Crystal, Space group, System, Method, Electron affinity [eV]
Al4GaAs5(100), Imm2, slab thickness = 6.0 Å, HSE06@PBE, 4.86